According to DFT-HSE06, Ba₄FeRe₂O₁₂ (C2/m) has a theoretical energy band gap of 1.21 eV.
At the DFT-r2SCAN level, Ca₂AgSi₂ (C2/m) shows a bulk elastic modulus of 59 GPa.
According to DFT-r2SCAN, Ca2Au2InGa3 (Cm) has a R at λ = 450 nm of 58 %, a R at λ = 550 nm of 56 %, a R at λ = 633 nm of 56 % and a R at λ = 650 nm of 56 %.
According to DFT-r2SCAN, Zr2MoIn (P4/mmm) has a dNN(Zr–Mo) of 2.89 Å and a dNN(Zr–In) of 3.08 Å.
According to r2SCAN + spin-orbit coupling, SrPb₂Br₆·5H₂O (C2/c) has a spin splitting ΔEVB of 0.00 meV, a valence-band spin-splitting coefficient α of 0.00 eV Å, a CB spin splitting of 0.00 meV and a linear spin-splitting coefficient of the conduction band of 0.00 eV Å.
According to r2SCAN+rVV10, Y₂AuSb₄ (P4̄m2) has a zz component of the Y electric-field-gradient tensor in its principal axis system of 0.55 ×10²¹ V/m² and an EFG asymmetry (Y) of 0.63.
At the DFT-r2SCAN level, Zr4NbC4 (I4/m) shows an abs(CQ) for Nb of 156 MHz, a highest NQR transition frequency for Nb of 26.1 MHz, a zz component of the C electric-field-gradient tensor in its principal axis system of -0.98 ×10²¹ V/m² and an EFG asymmetry (C) of 0.14.
According to DFT-r2SCAN, CaCuZnAl (R3m) has a partial DOS of Ca 3d states at EF per eV and Ca atom of 0.48, a partial DOS of Cu 3d states at EF per eV and Cu atom of 0.067, a partial DOS of Zn 3d states at EF per eV and Zn atom of 0.009 and a partial DOS of Al 3p states at EF per eV and Al atom of 0.39.
According to DFT-r2SCAN, monoclinic ZrO2 (P21/c) has a b-axis hole mass mh,b of 1.5 mₑ, a hole effective mass mh* at 2° from [001] of 2.2 mₑ and a m* of holes at 2° from the normal to (100) of 19 mₑ.
According to r2SCAN+rVV10 shifted to the HSE06 gap, C₁₃H₂₂O₂ (P2₁) has an index of refraction at 589 nm along a principal axis tilted 26° from a of 1.61, a refractive index for 589 nm light polarised parallel to the b-axis of 1.62 and a 589 nm refractive index for polarization 27° off the c-axis of 1.67.
According to DFT-r2SCAN, Pu₂TcPt₃Si₄ (P4̄m2) has a dNN(Pt–Si) of 2.42 Å, a dNN(Tc–Si) of 2.45 Å and a dNN(Pu–Si) of 3.21 Å.
According to DFT-r2SCAN, Ti₃Rh₅ (Pbam) has a bulk resistivity times mean free path along the axis where the product is largest of 22.7 ×10⁻¹⁶ Ω m².
According to DFT-r2SCAN, LiSbP₄O₁₂ (C2/c) has a Sb 5s electron count per atom (filled states) of 1.8, an occupied Sb 5s band center relative to the valence band maximum of -5.30 eV, a Sb 5p electron count per atom (filled states) of 1.2, an occupied Sb 5p band center relative to the valence band maximum of -5.15 eV, a P 3p electron count per atom (filled states) of 1.1 and an occupied P 3p band center relative to the valence band maximum of -6.31 eV.
At the DFT-r2SCAN level, ordered Hf₀.₅Zr₀.₅Nb (Cmm2) shows a NN Nb–Nb separation of 2.68 Å, a dNN(Hf–Nb) of 2.90 Å and a dNN(Zr–Nb) of 2.92 Å.
At the r2SCAN+U level, CoSO4 (Pmn21) shows a ΔEf of -1.51 eV/atom. Experimentally, CoSO4 (orthorhombic) has a formation enthalpy of -868.2 kJ/mol (298 K).
According to DFT-r2SCAN, Zr₆Al₂P (P6̄2m) has an elastic tensor component C11 of 196 GPa, an elastic tensor component C12 of 61.9 GPa, an elastic tensor component C13 of 100 GPa, an elastic tensor component C33 of 157 GPa and an elastic tensor component C44 of 78.8 GPa.
At the DFT-r2SCAN level, Dy₂Al (Pnma) shows a reflectance dip wavelength of 440 nm and a R_min at the reflectivity dip of 47 %.
According to DFT-r2SCAN, La₄AgSnO (Cmcm) has a volume-normalised absorption cross-section of a small spherical particle in water over 400–700 nm of 24 μm²/μm³ and a volume-normalised absorption cross-section of a small spherical particle in water over 700–1350 nm of 6.5 μm²/μm³.
At the DFT-r2SCAN level, Nb5Fe6Al (Immm) shows a plasma frequency of 2.18 eV, a Fermi velocity vF (rms) of 1.96 ×10⁵ m/s, a resistivity–mean free path product (ρλ) of 22.2 ×10⁻¹⁶ Ω m², a minimum plasma frequency of 2.05 eV, a largest intraband plasma frequency of 2.35 eV and a resistivity scaling figure of merit ρλ for the best axis of 19.9 ×10⁻¹⁶ Ω m².
According to DFT-r2SCAN, Ra₂SrPaO₆ (C2/m) has a ⟨V_Bader⟩(Ra) of 28.3 Å3, a ⟨V_Bader⟩(Sr) of 16.1 Å3, a ⟨V_Bader⟩(Pa) of 15.1 Å3 and a ⟨V_Bader⟩(O) of 16.1 Å3.
According to DFT-HSE06, RbKPbF6 (P-31c) has a theoretical smallest direct gap of 5.87 eV, a bandgap calculated with spin–orbit coupling (SOC) of 5.87 eV and a theoretical minimum direct band gap with spin-orbit coupling of 5.87 eV.
At the DFT-r2SCAN level, La₂Rh₃Ga₂ (Cmcm) shows a ⟨V_Bader⟩(La) of 21.1 Å3, a ⟨V_Bader⟩(Rh) of 22.5 Å3 and a ⟨V_Bader⟩(Ga) of 15.7 Å3.
According to DFT-r2SCAN, Ca10(PO4)6Te (P-3) has a modulus of rigidity (G) of 42.9 GPa, an E of 111 GPa, a lateral contraction ratio ν of 0.29, a volumetric mass density of 3.35 g/cm^3, a bulk modulus B of 86.1 GPa and a universal elastic anisotropy (AU) of 0.15.
At the r2SCAN+rVV10 level, Fr₃Cl₂F (P3̄m1) shows a CBM effective mass of 0.35 mₑ.